Within r2SCAN, Ga8As7P in F-43m is found to have a largest longitudinal e of 0.27 C/m², a largest longitudinal d of 2.2 pC/N, a largest shear d of 3.8 pC/N, a size of hydrostatic d of 0.0 pC/N, a largest longitudinal g of 18.3 mV m/N and a largest thickness coupling k2 of 0.4 %. Within r2SCAN and PBEsol+U, AgCrHfS$_4$ in Cm, #8 is found to have a largest longitudinal e of 0.49 C/m² and a size of hydrostatic d of 11.6 pC/N.